Computed values

formula & method & specific resistance [fΩ m²] \\
\hline
Cu Σ5(210) GB + V_Cu (tight site) & r²SCAN (CP2K, on a learned potential's structure, mesh ang: 28, transmission mesh ang: 130) & 0.145 \\
a Σ17(334) grain boundary in Mo & LDA (CP2K, on a learned potential's structure, mesh ang: 28, transmission mesh ang: 130) & 0.676 \\